DFT results

compound; space group; method; largest sphere-integrated spin magnetic moment [μB]
Cl6MoNaTl; P-31c, No. 163; r2SCAN+U+rVV10; 1.45